Simulation summary

Task: estimate the PBEsol result for monoclinic Mn2SrF6 (C2/m) (remark: not the ground state; without LO-TO splitting).
Answer: highest optical phonon frequency at Γ 434 cm^-1

Q: What does HSE06 give for the Ge(Ni) defect in orthorhombic NiZr3O (Cmcm) (sublattice concentration 1/6)?
A: The substitution energy is -0.6 eV.